DFT results

HSE predicts that a neutral gold antisite on the sodium site (Au_Na) (6-fold site) in hexagonal AuNa2Sn3 (P6_3/mmc, hexagonal) (cell size N_atoms = 24) has a calculated gap between the highest occupied and lowest unoccupied levels of 0.000 eV.
LDA gives tetragonal SbSrY (I4/mmm, tetragonal) (remark: doubtful: it includes the strain energy of another functional's geometry) a formation energy from the elements of -0.92 eV atom⁻¹.